Formula  Space group  Case  Theory  Remark  Result
amorphous HfO2 with 6.7 OH per nm²  -  reaction C5H13O3Si* + H2 → C5H14O3Si + H* at a full inhibitor layer of trimethoxy(propyl)silane (bound by Si(nPr)(OMe)3 + H* → SiC5H13O2* + CH4O; 2.5 per nm²), 1.19 nm² cell, gas at 10 Pa  transition-state theory on optB88-vdW//r²SCAN+rVV10  r2SCAN+rVV10 missed its lab check on layers' densities and losses; one patch of a glass that a learned potential made; the reference surface relaxed to a lower form; with estimated vibrations  Arrhenius activation energy of desorption of the gaseous product (250 °C) 1.19 eV; log10 of the rate constant of desorption of the gaseous product in s⁻¹ (250 °C) 9.8
InGaZnO4 (amorphous, low density, 5.53 g/cm³)  -  O atom (bonded to 1 In, 1 Ga and 1 Zn; 1.96 Å from the defect) at an O vacancy holding two H (charge +2; as one H on metal and a hydroxyl; the missing O was bonded to 2 In, 1 Ga and 1 Zn; nearest metals Ga at 1.7 Å, Zn at 2.0 Å, In at 2.6 Å, In at 2.9 Å and Ga at 3.1 Å)  LAK on r²SCAN geometries  such values missed their lab check; a learned potential made the glass  quadrupole coupling C_Q of ¹⁷O -4.30 MHz
180° domain wall on (010) in polar orthorhombic (Pca21) ZrO2  -  with the tetragonal pattern kept and the polar layers in register, strained across the polar axis by 0% along a and -3% along b  r²SCAN+rVV10  -  mean bond length of Zr (inside a domain) 2.149 Å; mean bond length of Zr (at the wall) 2.167 Å; mean bond length of Zr (at the moving wall's transition state) 2.189 Å
bare Co(0001)  -  O atom (in CO; bonded to C) of the adsorbed product of the step Ru(dmbd)(CO)3 → Ru(dmbd)(CO)2* + CO* (dmbd = 2,3-dimethylbutadiene), coverage 1.19 per nm²  r²SCAN ΔSCF on r²SCAN+rVV10 geometries  not checked against measurements; the product may have lower forms  core-level O 1s binding-energy shift (relative to O bonded to C in gaseous Ru(dmbd)(CO)3, after adding the adsorbate-free surface's work function) -3.34 eV; initial-state part of the O 1s shift (relative to O bonded to C in gaseous Ru(dmbd)(CO)3, after adding the adsorbate-free surface's work function) -0.21 eV; final-state (screening) part of the O 1s shift (relative to O bonded to C in gaseous Ru(dmbd)(CO)3, after adding the adsorbate-free surface's work function) -3.13 eV
gas-phase reaction Ti(NH2)(OMe)3 → Ti(OMe)3 + NH2  -  -  PBE0-D3(BJ)  -  Ti-N distance to the leaving ligand in the reactant 1.893 Å; total Wiberg-Mayer bond order to the leaving ligand 1.03; relaxed force constant of the bond that breaks 325 N/m; Bader charge on the leaving ligand in the reactant -0.54 e; electronic dissociation energy to unrelaxed fragments 395 kJ/mol
aqueous cleavage of the Si-O bond of Si(C2H5)(OH)2-OSiH3 (a cluster model of a low-k film or a silane's monolayer) by water (helped by H3PO4)  -  3 further explicit waters, etchant at 1 mol/L, associative path  ωB97M-V/C-PCM//B3LYP-D4  this method missed its lab check; the change with temperature is unreliable  log10 of the Eyring rate per bond in s⁻¹ (80 °C, 1 mol/L of etchant) -5.1; log10 of the Eyring rate per bond in s⁻¹ (160 °C, 1 mol/L of etchant) -4.0
BP  F-43m  30° Shockley partials, Burgers vector 1/6⟨112⟩, line along ⟨110⟩, glide plane (111), core structure: shuffle set, without the glide set's core column, dipole array with cores 15 Å apart  DFT-r2SCAN  not checked against measurements  shortest B-P bond (at the P core) 1.91 Å; longest B-P bond (at the P core) 2.04 Å
polar orthorhombic HfO2 with Ce substituting for 6.25% of the cations  -  (111) film at -2% biaxial strain, one quasi-random Hf30Ce2O64 cell, uniform polarization reversal with oxygen crossing the cation planes, through Pbcm  HSE06 on r²SCAN+rVV10 geometries  not checked against measurements  switching barrier 171.8 meV per formula unit
bare Pt(111)  -  reaction HfI4 → HfI3* + I*, 1.07 nm² cell, gas at 10 Pa  transition-state theory on rev-vdW-DF2//r²SCAN+rVV10  this method missed its lab check on sticking probabilities; its electronic state is in doubt; the product can fall back, so it assumes a further step that takes 1 s  log10 of the net rate per site in s⁻¹, ignoring competing reactions (150 °C) 2.5; log10 of the net rate per site in s⁻¹, ignoring competing reactions (250 °C) 2.0; log10 of the net rate per site in s⁻¹, ignoring competing reactions (350 °C) 1.6; log10 of the net rate per site in s⁻¹, ignoring competing reactions (450 °C) 1.3
hydrogenated a-SiC containing 42 atom % H (Si40C44H60 supercell)  -  reaction Si-C + H2 → Si-H + H-C of one molecule with one Si-C bond, at one 1.88 Å bond picked as typical, with the attacked Si bonded to 4 C, and the leaving C to 2 H and 2 Si at angles of 107°, 108° and 111° to the bond, with the molecule beside it, before it reacts  r²SCAN+rVV10  the glass is a bond-switching model  Bader charge of the attacked Si 2.72 e; Bader charge of the leaving C -1.44 e; Bader charge of the molecule's attacking H 0.00 e; Bader charge of the transferred H -0.01 e
ordered Hf0.5Zr0.5O2  Pc  Mg_Hf center, polar orthorhombic phase, Hf and Zr in alternate (001) planes, charge -1, spin 1/2, about C1 symmetry, nucleus: Zr with 7 O at 2.01 to 2.28 Å, 2.28 Å from the atom with the most spin  r²SCAN on HSE06 geometries  the isotropic part is numerically unsure by about 3 MHz; the isotropic part lacks core polarization; in a test radical the isotropic part was over 25% off the all-electron value  isotropic ⁹¹Zr hyperfine coupling a 7.97 MHz
Ge-doped 3C-SiC (F-43m) with 3.12% of the Si sites substituted (1.5×10²¹ cm⁻³)  -  periodic array of neutral dopants, at the undoped r2SCAN lattice, no spin-orbit coupling  LAK on r²SCAN geometries  not checked against measurements  number of free carriers per dopant in the host's bands 0.00
amorphous oxide of Ga and Zn in the atomic ratio 2:1  -  O atom (bonded to 3 Ga; 3.06 Å from the defect) at an O vacancy (charge 0; the missing O was bonded to 3 Ga; nearest metals Ga at 1.4 Å, Ga at 1.6 Å, Ga at 2.3 Å, Zn at 3.2 Å and Ga at 3.3 Å)  DFT-r2SCAN  not checked against measurements; a learned potential made the glass; with the core hole its sign may differ  initial-state O 1s binding-energy shift (relative to its element's mean in the defect-free film) 0.29 eV; initial-state O 1s binding-energy shift (relative to the same atom without the defect) -0.14 eV
clean (0001) surface of ruthenium  -  reaction Ru(tmm)(CO)3 → C7H5O3Ru* + H* (by C-H scission; Ru(tmm)(CO)3 = tricarbonyl(trimethylenemethane)ruthenium) at a full inhibitor layer of iodoethane (bound by EtI → C2H4* + I* + ½ H2; 2.5 per nm²), 1.57 nm² cell, gas at 10 Pa  transition-state theory on r²SCAN+rVV10  not checked against measurements; an unconfirmed saddle; assumes that the H is carried off; with estimated vibrations  log10 of the net rate per site in s⁻¹, ignoring competing reactions (150 °C) -8.1; log10 of the net rate per site in s⁻¹, ignoring competing reactions (250 °C) -6.8; log10 of the net rate per site in s⁻¹, ignoring competing reactions (350 °C) -5.9
TiN(001)/a-Ta2O5/TiN(001) stack with 5.2 extra O atoms per nm²  -  O atom (bonded to 2 Ta at 1.92 to 2.08 Å and 1 Ti at 2.59 Å; 2.4 Å into the amorphous Ta2O5 from the electrode's outer plane) in a stack  r²SCAN ΔSCF  atoms' shifts narrowly missed their lab check; one small model of the interface; the shift's zero is unsure by a few tenths of an eV  core-level O 1s binding-energy shift (relative to the mean line 3 to 5.5 Å from the metal in the amorphous Ta2O5) 0.16 eV
amorphous Si4O5N2  -  one Ar atom, at one cell's bottleneck, in a ring of 6 Si, 1 N and 5 O atoms, centred 1.97 Å from the nearest atom of the undisturbed glass, closest contact Ar to O 2.54 Å  r²SCAN+rVV10  not checked against measurements; a learned potential made the glass  barrier to permeation (highest point of the easiest path through the glass, relative to the free gas) 2.15 eV; barrier to diffusion (highest point of the easiest path through the glass, relative to the lowest site) 2.42 eV; zero-point correction to the barrier to permeation 0.03 eV
junction of (111)-oriented fcc copper with (100)-oriented I4/mmm-phase Al4Ca  -  listed from the bottom up, matched at 26:3 surface cells, strained by up to 2%, each crystal's close-packed rows turned from the last one's by 8°  RPBE  the same calculation in r2SCAN missed its lab check; an idealized interface  work of adhesion (between the lower Cu and the upper Al4Ca) 1.70 J/m²
H_i in a-In-Zn-O (In:Zn = 1:5)  -  150-atom sample no. 4  DD-PBE0  a learned potential made the glass; the activation energy is too high, to judge by measurements  long-range migration barrier from the deepest site (charge +1) 1.13 eV
reaction Hf(N(CH3)2)(NH3)* → Hf(HN(CH3)2)(NH2)* on Hf/N-terminated HfN(100)  -  -  r²SCAN+rVV10//rev-vdW-DF2  this method puts whole depositions too far uphill; the program warned about an electronic state  reaction energy (each species adsorbed separately) -0.11 eV
gaseous InMe2(NHMe)  -  name: dimethyl(methylamido)indium  binary-encounter-Bethe (BEB) theory on Hartree-Fock orbitals with an ωB97M-V threshold  not checked against measurements  total electron-impact ionization cross section at 8 eV 0.00407 Å²; total electron-impact ionization cross section at 10 eV 0.404 Å²; total electron-impact ionization cross section at 12 eV 1.15 Å²; total electron-impact ionization cross section at 15 eV 2.50 Å²; total electron-impact ionization cross section at 20 eV 5.95 Å²; total electron-impact ionization cross section at 30 eV 10.7 Å²
10-cation-layer α-Al2O3(01-12) slab (corundum, R-3c) in vacuum  -  indexed on a 4.8 × 4.8 × 13.0 Å cell, bare  r²SCAN+rVV10  not checked against measurements  spacing between cation layers 1 and 2 (counted from the surface, mean of both faces) 1.277 Å; spacing between cation layers 2 and 3 (counted from the surface, mean of both faces) 2.116 Å; spacing between cation layers 3 and 4 (counted from the surface, mean of both faces) 1.399 Å; spacing between cation layers 4 and 5 (counted from the surface, mean of both faces) 2.058 Å; spacing between cation layers 5 and 6 (counted from the surface, mean of both faces) 1.414 Å
[TaF5(H2O)2](aq) + F⁻(aq) ⇌ [TaF6]⁻(aq) + 2 H2O  -  -  r²SCAN-D4/SMD//B3LYP-D4 with 12 explicit outer waters  the same calculation in ωB97M-V/SMD missed its lab check; the method's mean absolute error on like measurements is 1.9 log units  log10 of the binding constant at 25 °C 3.7
Pd adatom on free-standing 1H-MoS2 monolayer with a θ = 21.8° 5-7 tilt GB featuring S-S bonds  -  -  HSE06+rVV10 on r²SCAN+rVV10 geometries  not checked against measurements; a trap on the path costs more to leave; assumes that the spin changes freely; leaving the opening costs more  barrier to pass through the sheet from where it lands 0.66 eV
CH3C(O)CHC(CH2)O(a) → CH3C(O)CHCCH2(a) + O(a) on IrAl(110)-Al/Ir  -  -  harmonic transition-state theory on optB88-vdW//rev-vdW-DF2  the same calculation in rev-vdW-DF2 missed its lab check on barriers  log10 of the forward rate constant in s⁻¹ (200 °C) 3.4; log10 of the forward rate constant in s⁻¹ (300 °C) 5.1; log10 of the forward rate constant in s⁻¹ (400 °C) 6.3; log10 of the backward rate constant in s⁻¹ (300 °C, per site at unit coverages) 3.3
N at the Σ11 (113)[1-10] STGB in fcc Cu  -  interstitial, 1.18 solute atoms per nm²  LAK + Landauer transport  the same calculation in r2SCAN missed its lab check on pure metals' clean boundaries; may not be converged  specific resistance added to the clean boundary's 0.155 fΩ m²; specific resistance 0.222 fΩ m²; mean electron reflection probability 20.0 %; Landauer conductance per area 0.9042 ×10¹⁵ S/m²
bare Mo(110)  -  reaction [O]* + Mo(CO)6 → [O]Mo(CO)5* + CO at a full inhibitor layer of butanoic acid (bound by nPrCOOH → C4H7O* + O* + ½ H2; 3.9 per nm²), 1.54 nm² cell  r²SCAN+rVV10  not checked against measurements; the separated products may be too high  reaction energy (from the separated reactants to the separated products) 0.71 eV
an O vacancy near the interface of amorphous Al2O3 on amorphous SiO2  -  2.6 Å into the amorphous Al2O3 from interface 1, at a site bonded to 3 Al  DFT-HSE06  one site in one model; a nearby site is lower; a lower state of another sort isn't counted; not converged with the cell's size; a lower structure may be missing; this method missed its lab check  transition level above valence band of amorphous Al2O3 (+2/+1) 2.83 eV; transition level below conduction band of amorphous Al2O3 (+2/+1) 2.61 eV; transition level above valence band of amorphous SiO2 (+2/+1) 3.35 eV; transition level below conduction band of amorphous SiO2 (+2/+1) 4.12 eV
amorphous oxide of In and Zn in the atomic ratio 1:3  -  O atom (bonded to 1 In and 2 Zn; 3.64 Å from the defect) at an O vacancy (charge +2; the missing O was bonded to 2 In and 2 Zn; nearest metals In at 2.2 Å, Zn at 2.5 Å, Zn at 2.5 Å, In at 2.7 Å and In at 3.2 Å)  LAK on r²SCAN geometries  such values missed their lab check; a learned potential made the glass  quadrupole coupling C_Q of ¹⁷O 3.51 MHz
1,5-cyclooctadiene adsorbed on α-cristobalite SiO2(101) with 4.9 single silanols per nm²  -  coverage 0.61 per nm², intact  RPBE-D3//r²SCAN+rVV10  the same calculation in r2SCAN+rVV10 missed its lab check  adsorption energy (negative if bound) -0.70 eV
C  Fd-3m  Ag_C center, in its lowest form at each charge  DD-r²SCAN  the spin is unsure  relaxation volume (charge -1, Fermi level at the valence band top) 14.3 Å³; relaxation volume (charge -1, Fermi level at the conduction band bottom) 13.5 Å³; slope of the formation energy with tensile biaxial strain in the (001) plane (charge -1, Fermi level at the valence band top) -750 meV/%; slope of the formation energy with tensile strain under uniaxial stress along [110] (charge -1, Fermi level at the valence band top, minimum over orientations) -419 meV/%; slope of the formation energy with tensile strain under uniaxial stress along [110] (charge -1, Fermi level at the valence band top, maximum over orientations) -324 meV/%
4H-SiC  -  Zr_i diffusion, path: the lowest for long-range travel within one plane, charge +4  DFT-r2SCAN  not checked against measurements  lowest principal value of the saddle's elastic dipole less the ground state's orientation average (positive if it expands the crystal) -12.0 eV; middle principal value of the saddle's elastic dipole less the ground state's orientation average (positive if it expands the crystal) -2.6 eV; highest principal value of the saddle's elastic dipole less the ground state's orientation average (positive if it expands the crystal) 11.1 eV
monoclinic Ga2O3  -  W_Ga center, in its lowest form at each charge  DFT-r2SCAN  the supercell may bias an open shell's anisotropy; not checked against measurements  lowest principal value of the elastic dipole (positive if it expands the crystal) (charge +1, Fermi level at the valence band top) 4.5 eV; middle principal value of the elastic dipole (positive if it expands the crystal) (charge +1, Fermi level at the valence band top) 5.7 eV; highest principal value of the elastic dipole (positive if it expands the crystal) (charge +1, Fermi level at the valence band top) 9.3 eV